DFT results

compound; symmetry; method; result
roterbärite (BiCuPdSe3); -; r²SCAN; "mean net atomic charge of Bi from Bader analysis 1.02 e; mean net atomic charge of Cu from Bader analysis 0.44 e; mean net atomic charge of Pd from Bader analysis 0.11 e; mean net atomic charge of Se from Bader analysis -0.52 e"
YAuGeS3; Cmcm; r²SCAN; average volume per atom 22.8 A^3/atom
Ce2Ni12As7; P-6, No. 174; r²SCAN; "magnetisation μ0M 0.073 T; spin polarisation at the Fermi level 15 %"
BiSn3Te6; P2_1/m, No. 11; r²SCAN+rVV10; "plasma energy ħω_p 1.56 eV; r.m.s. Fermi speed 3.68 ×10⁵ m/s; figure of merit ρ0λ 77.9 ×10⁻¹⁶ Ω m²; minimum unscreened plasma frequency 1.01 eV; highest plasma frequency ωp in any direction 2.25 eV; resistivity–mean free path product along the best axis 39.3 ×10⁻¹⁶ Ω m²"
YNiAl; P-62m, No. 189; r²SCAN; "single-crystal elastic constant C11 137 GPa; single-crystal elastic constant C12 65.1 GPa; single-crystal elastic constant C13 89.5 GPa; single-crystal elastic constant C33 129 GPa; single-crystal elastic constant C44 59.8 GPa"
HfGeSe4; Cmc21; r²SCAN; r2SCAN band gap without spin-orbit coupling 0.82 eV
KCeCu2Cl8; P-1, No. 2; HSE; calculated lowest direct bandgap 0.91 eV
C4H12CuN2O6; C2/c, No. 15; HSE; calculated band gap 4.22 eV